{"compound": "gas-phase dissociative ionization e⁻ + Hf(NMe2)3(SMe) → Hf(NMe2)3⁺ + SMe + 2 e⁻", "method": "B2GP-PLYP-D3(BJ)//ωB97X-D3(BJ)", "remark": "not checked against measurements", "Eth (thermochemical, 0 K) [eV]": 9.35}
{"compound": "the gas-phase dissociative electron attachment e⁻ + Hf(allyl)(NMe2)3 → Hf(NMe2)3 + allyl⁻", "method": "PBE0-D3(BJ)//ωB97X-D3(BJ)", "remark": "not checked against measurements", "Eth (thermochemical, 0 K) [eV]": 2.46}
{"compound": "gas-phase ion-pair formation e⁻ + GeCl2(NMe3) → GeCl(NMe3)⁺ + Cl⁻ + e⁻", "method": "CCSD(T)//ωB97X-D3(BJ)", "remark": "not checked against measurements", "Eth (thermochemical, 0 K) [eV]": 6.60}
{"compound": "gas-phase dissociative ionization e⁻ + Hf(NMe2)3(SMe) → Hf(NMe2)2(SMe)⁺ + NMe2 + 2 e⁻", "method": "PBE0-D3(BJ)//ωB97X-D3(BJ)", "remark": "not checked against measurements", "Eth (thermochemical, 0 K) [eV]": 9.61}
{"compound": "gas-phase dissociative ionization e⁻ + FeCp(NH2) → Fe(NH2)⁺ + Cp + 2 e⁻", "method": "CCSD(T)//ωB97X-D3(BJ)", "remark": "not checked against measurements", "Eth (thermochemical, 0 K) [eV]": 11.11}
{"compound": "gas-phase dissociative electron attachment e⁻ + Hf(NMe2)3(OSiH3) → Hf(NMe2)3⁻ + SiH3O", "method": "ωB97M-V//ωB97X-D3(BJ)", "remark": "not checked against measurements", "Eth (thermochemical, 0 K) [eV]": 6.10}
{"compound": "gas-phase ion-pair formation e⁻ + Pt(CO)2(PMe3) → Pt(CO)2⁻ + PMe3⁺ + e⁻", "method": "ωB97M-V//ωB97X-D3(BJ)", "remark": "not checked against measurements", "Eth (thermochemical, 0 K) [eV]": 8.36}
{"compound": "gas-phase dissociative electron attachment e⁻ + Co(vtms)(CO)(NO) → Co(vtms)(CO) + NO⁻", "system": "vtms: vinyltrimethylsilane", "method": "ωB97M-V//ωB97X-D3(BJ)", "remark": "not checked against measurements; spin-contaminated", "Eth (thermochemical, 0 K) [eV]": 1.61}
{"compound": "the gas-phase dissociative ionization e⁻ + BCpMe2 → BMe2⁺ + Cp + 2 e⁻", "method": "ωB97M-V//ωB97X-D3(BJ)", "remark": "not checked against measurements", "Eth (thermochemical, 0 K) [eV]": 9.55}
{"compound": "the gas-phase dissociative ionization e⁻ + TaF5(OH2) → TaF5⁺ + H2O + 2 e⁻", "method": "CCSD(T)//ωB97X-D3(BJ)", "remark": "not checked against measurements", "Eth (thermochemical, 0 K) [eV]": 14.33}
{"compound": "gas-phase dissociative ionization e⁻ + NbCl4(OtBu) → NbCl4⁺ + OtBu + 2 e⁻", "method": "B2GP-PLYP-D3(BJ)//ωB97X-D3(BJ)", "remark": "not checked against measurements", "Eth (thermochemical, 0 K) [eV]": 11.35}
{"compound": "allyl anion formation by dissociative electron capture on gas-phase Zr(allyl)Cl3, with neutral ZrCl3", "method": "CCSD(T)//ωB97X-D3(BJ)", "remark": "not checked against measurements", "Eth (thermochemical, 0 K) [eV]": 2.31}